Formula  Symmetry  Case  Method  Remark  Result
aqueous cleavage of the Si-O bond of Si(OH)2-O in the ring Si(OH)2O(SiH2O) (a cluster model of strained SiO2) by two HF  -  3 further explicit waters, etchant at 1 mol/L, its parts already together, associative path  r2SCAN-D4/SMD//B3LYP-D4  this method missed its lab check  Gibbs energy barrier at 25 °C (largest rise from the reactants or any minimum reached first) 25.5 kJ/mol; log10 of the Eyring rate per bond in s⁻¹ (25 °C, 1 mol/L of preassociated etchant) 8.3
alpha-quartz SiO2  P3221  Mg on Si's site next to Sn on Si's site, in its lowest form at each charge  DD-r2SCAN  not checked against measurements  relaxation volume (charge -2, Fermi level at the valence band top) 26.8 Å³; relaxation volume (charge -2, Fermi level at the conduction band bottom) -14.6 Å³; slope of the formation energy with tensile biaxial strain in the (001) plane (charge -2, Fermi level at the valence band top) -140 meV/%; slope of the formation energy with tensile strain under uniaxial stress along [100] (charge -2, Fermi level at the valence band top, minimum over orientations) -96 meV/%; slope of the formation energy with tensile strain under uniaxial stress along [100] (charge -2, Fermi level at the valence band top, maximum over orientations) -40 meV/%
wurtzite ZnO containing 8.33 at.% cadmium relative to total cations  -  (0001) film at +3% biaxial strain, one quasi-random Zn44Cd4O48 cell, lowest unconstrained path found for polarization reversal in 48 formula units  LDA  not checked against measurements  switching barrier 49.3 meV per formula unit
ZnSe  -  In–Al complex (InZn–AlZn), charge 0  r2SCAN  -  Bader charge of Se (one atom 4.6 Å from the defect's centre) -0.98 e; Bader charge of Zn (one atom 4.7 Å from the defect's centre) 0.80 e; Bader charge of Zn (mean over 2 atoms 5.0 Å from the defect's centre) 0.80 e; Bader charge of Zn (one atom 5.4 Å from the defect's centre) 0.80 e
N vacancy with added H and F near the interface of Al2O3 on GaN(0001)  -  1.5 Å into the GaN from interface 1, the Ga face, (0001), of GaN against Al2O3  TASK  one site in one model; a metastable level in HSE06; its depth differs with its charge; the same calculation in HSE06 missed its lab check  transition level above valence band of GaN (+3/+2) 2.21 eV; transition level above valence band of GaN (+2/+1) 0.69 eV
amorphous InGaZnO_x (In/Ga/Zn molar ratio 2/1/3)  -  O atom (of a hydroxyl; neighbours Ga at 1.95 Å (which has 5 O), In at 2.15 Å (6 O); H at 1.011 Å; 1.01 Å from the defect) at interstitial H (charge -1; as a hydroxyl; nearest metals Ga at 2.3 Å, In at 2.7 Å, Zn at 2.7 Å, In at 2.9 Å and In at 3.0 Å)  HSE06 ΔSCF on r2SCAN geometries  a learned potential made the glass; the structure isn't a minimum in HSE06; it may ionize in a larger cell; metals trap two of the electrons, and in HSE06 such forms are almost never as stable as charge +1; without the cell's charged background, about 0.2 eV higher per unit of positive charge  core-level O 1s binding-energy shift (relative to its element's mean in the defect-free film) 1.18 eV
amorphous oxide of In and Zn in the atomic ratio 1:3  -  H atom (neighbours Zn at 1.63 Å (which has 4 O), Zn at 1.71 Å (4 O); nearest O at 2.35 and 2.51 Å) at an O vacancy with one H 2.1 Å away (charge -1; as H on metal; the missing O was bonded to 2 In and 2 Zn; the metals nearest to the vacant site are Zn at 1.7 Å, In at 2.0 Å, Zn at 2.3 Å, In at 2.6 Å and Zn at 2.6 Å)  HSE06 on r2SCAN geometries  such values missed their lab check, which had only other elements; a learned potential made the glass; it may ionize in a larger cell; metals trap two of the electrons, and in HSE06 such forms are almost never as stable as charge +1  quadrupole coupling C_Q of ²H 0.092 MHz; field-gradient asymmetry η 0.08
interstitial hydrogen in amorphous indium–gallium–tin–zinc oxide, In:Ga:Sn:Zn = 2:1:1:2  -  charge +1, as a hydroxyl whose O is bonded to Ga at 1.91 Å, In at 2.23 Å, with the next O 1.71 Å from H  r2SCAN  a learned potential made the glass; this method's wavenumbers just missed their lab check  harmonic O-H stretch wavenumber 3280 cm-1; O-H bond length 0.987 Å; Bader charge of H 0.60 e